Computed values

With PBE+D3(BJ), we obtain for monoclinic Mo1 S4 Se4 W3 (#6) (+1.5% uniaxial deformation along [010]) a lattice parameter a of 5.547 Å, a b-axis length of 3.264 Å, a c lattice constant of 12.47 Å, a mass per unit volume of 8.031 g cm⁻³, a mean distance to the closest neighbouring atom of 2.444 Å and a shortest Se–neighbor distance in the first coordination shell of 2.519 Å.
With DFT-r2SCAN, we obtain for β-tin-type InSb (#119) (under biaxial strain of +0.5% in the (001) plane) a mean density of states in a window of roughly ±0.2 eV centred on E<sub>F</sub> of 0.389 states/eV per atom, a ⟨v<sub>F</sub>⟩ of 12.56 10⁵ m/s, a strain energy of 0.473 meV/atom and a mean biaxial stress (tension positive) of 0.489 GPa.